First-principles data

## interstitial H near the interface of amorphous La2O3 on amorphous SiO2, 3.5 Å into the amorphous SiO2 from interface 2, bonded to 1 O at charge +1, bonded to 1 Si at charge -1, Fermi level at the VBM of amorphous La2O3, against H2 molecules
DFT (r2SCAN) results
remark: one site in one model; not checked against measurements
formation energy for a defect charge of 0: 2.27 eV

## chromium substituting for molybdenum next to one hydrogen adatom in free-standing monolayer 2H-MoSe$_{2}$
r2SCAN+rVV10 results
remark: the same atoms are lower as another defect; a lower bound, as the guest's own compounds aren't counted; not checked against measurements
charge-neutral defect formation energy for molybdenum-rich growth, with chromium from the body-centered cubic metal and hydrogen from H$_{2}$ gas: 1.89 eV
charge-neutral defect formation energy for selenium-rich growth, with chromium from the body-centered cubic metal and hydrogen from H$_{2}$ gas: -0.15 eV

## free-standing 4-cation-layer film of hexagonal P-3m1 La$_{2}$O$_{3}$ with (0001) faces, hkl for a 3.9 × 3.9 × 6.1 Å cell, 2×2 in-plane cell, +1 NH$_{3}$ per face per 53 Å²
one-shot HSE06 on r2SCAN+rVV10 orbitals and geometries results
remark: not checked against measurements; sensitive to the arrangement of H; the k-mesh can miss a band edge
electron affinity measured from the bulk E$_{C}$ to the mean of the two surface vacuum levels: -0.21 eV

## 3-atom Cu cluster on bare C54-TiSi$_{2}$(001), most stable structure found, including reactions with the surface
DFT (PBEsol) results
remark: the same calculation in r2SCAN+rVV10 missed its lab check; may include a change of the surface itself; it reacts with the surface, and a lower structure may well be missing; the thin slab distorts; the surface is metastable, as it has a lower form
energy per atom to break the cluster up completely into isolated adatoms on the surface: 0.17 eV
formation energy per atom with respect to bulk metal: -0.37 eV
mean adsorption energy per atom relative to free atoms (positive = exothermic): 4.45 eV

## hexagonal BN (space group P6$_{3}$mc, #186), B4 structure, tensile axis ∥ [10$\bar{1}$0], uniaxial stress state
DFT (r2SCAN) results
transverse strain ε$_{⊥}$ orthogonal to [$\bar{1}$2$\bar{1}$0] and the load under an applied tensile strain of 11.2%: -0.5 %
transverse strain ε$_{⊥}$ orthogonal to [$\bar{1}$2$\bar{1}$0] and the load under an applied tensile strain of 11.9%: -0.5 %
transverse strain ε$_{⊥}$ orthogonal to [$\bar{1}$2$\bar{1}$0] and the load under an applied tensile strain of 12.5%: -0.4 %

## α-cristobalite SiO$_{2}$(101) slab bearing 4.9 single silanols (≡Si-OH) per square nanometer of surface, band of the bend of OH bonded to Si (mixed with the Si-O stretch of OH bonded to Si; motion of the slab's own bonds; one mode per cell) at the reacting site before the step O-H* + Si(nPr)Cl3 → O-SiCl3* + C3H8, 1.6 nm² supercell
DFT (PBEsol) results
remark: such values missed their lab check in r2SCAN+rVV10
wave number (harmonic): 991 cm⁻¹

## reaction Pt(CH3)2(CO)2* → Pt(CH3)(CO)2* + CH3* on Si-terminated PtSi(011) (axes b < a < c) precovered with 3.8 N(CH3)2 per nm², 1.58 nm² surface supercell
RPBE//rev-vdW-DF2 results
remark: the reactant is unbound in this method, so this means little
E$_{a}$ from the adsorbed reactant: 0.50 eV

## amorphous In-Ga-Zn-O (In:Ga:Zn = 2:1:2), O atom (of a hydroxyl; neighbours Zn at 1.98 Å (which has 4 O), In at 2.31 Å (5 O), In at 2.49 Å (5 O); H at 0.978 Å; 0.98 Å from the defect) at interstitial H (charge -1; as a hydroxyl; nearest metals Zn at 2.4 Å, In at 2.5 Å, Zn at 2.7 Å, In at 2.9 Å and In at 3.0 Å)
HSE06 ΔSCF on r2SCAN geometries results
remark: a learned potential made the glass; it may ionize in a larger cell; metals trap two of the electrons, and in HSE06 such forms are almost never as stable as charge +1; without the cell's charged background, about 0.2 eV higher per unit of positive charge
E$_{B}$(O 1s) − ⟨E$_{B}$(O 1s, defect-free film)⟩: 0.92 eV

## dissociative step Si$_{2}$Cl$_{6}$* → 2 SiCl$_{3}$* on the Si-terminated NbSi$_{2}$(10$\bar{1}$2) slab precovered to 13.7 Si nm⁻², 1.53 nm² surface supercell
RPBE//rev-vdW-DF2 results
remark: the layer has a lower arrangement that the search missed; DFT didn't follow the whole path
apparent activation barrier, referenced to the gas-phase reactant: 1.34 eV

## C$_{2}$H$_{2}$_ads on iridium (100)
rev-vdW-DF2 results
remark: this method missed its lab check on binding energies
G$_{ads}$ (harmonic), 10 Pa, 200 °C: -2.44 eV
G$_{ads}$ (harmonic), 10 Pa, 300 °C: -2.18 eV
G$_{ads}$ (harmonic), 10 Pa, 400 °C: -1.92 eV

## tetragonal (P42/nmc) HfO2 with Sr on 6.25% of the cation sites and Ta on 12.5% of the cation sites, stress-free, one quasi-random Hf26Ta4Sr2O64 cell
DFT (r2SCAN) results
remark: not checked against measurements; the tetragonal cell is distorted, and is tetragonal only on average
ε$_{∞}$ (mean): 4.81

## hexagonal CdSe (space group P6$_{3}$mc, #186), Li solute atom at an Cd lattice site near the I2 SF on (0001), net charge -1, measured from its energy in the bulk on whichever side of the polar fault is lower in energy
HSE06 on r2SCAN geometries (VASP) results
remark: not checked against measurements; uncertain by about 0.01 eV from the potential step across the fault
E$_{seg}$ (cubic stacking, 0.4 Å from the fault midplane toward the cation face): 0.021 eV
relative energy of the site in a cubic-stacked layer 3.1 Å from the fault centre towards the anion-terminated face: 0.045 eV
site energy at 4.0 Å from the fault center toward the cation face (hexagonal stacking): 0.004 eV

## amorphous In-Ga-Zn-O (In:Ga:Zn = 1:4:1), O atom (bonded to 1 In, 2 Ga and 1 Zn; 2.99 Å from the defect) at an O vacancy holding two H (charge +2; as one H on metal and a hydroxyl; the missing O was bonded to 1 In, 1 Ga and 1 Zn; nearest metals Ga at 2.0 Å, In at 2.2 Å, Zn at 2.2 Å, Ga at 3.2 Å and Ga at 3.8 Å)
DFT (r2SCAN) results
remark: not checked against measurements; a learned potential made the glass; without the cell's charged background, about 0.2 eV higher per unit of positive charge; with the core hole its sign may differ
O 1s binding energy shift in the initial-state approximation, relative to the O mean in the pristine film: 0.51 eV
initial-state O 1s core-level shift (CLS) from the same atom's binding energy in the pristine structure: -0.06 eV

## gas-phase dissociation TiCl3(Me-amd)⁻ → TiCl2(Me-amd) + Cl⁻, Me-amd: N,N'-dimethylacetamidinato
ωB97M-V//ωB97X-D3(BJ) results
remark: not checked against measurements
D(0 K): 1.93 eV

## CF$_{3}$ at the mono-H-terminated Si(111) surface, one H per topmost Si, coverage 0.87 per nm², reacted: CHF3 (with H from the surface, unbound)
HSE06-D3//r2SCAN+rVV10 results
remark: not checked against measurements; other products may be lower
adsorption energy of the reacted state relative to the gas-phase molecule (negative if exothermic): -1.41 eV

## the reaction CH3O* → CH3* + O* on Al/Cu-terminated θ-CuAl2(101)
harmonic transition-state theory on optB88-vdW//rev-vdW-DF2 results
remark: the same calculation in rev-vdW-DF2 missed its lab check on barriers
log10 of the forward rate constant in s⁻¹ at 200 °C: -0.1
log10 of the forward rate constant in s⁻¹ at 300 °C: 2.3
log10 of the forward rate constant in s⁻¹ at 400 °C: 4.0
log10(k$_{rev}$/s⁻¹) at 300 °C, per site at unit coverages: -10.0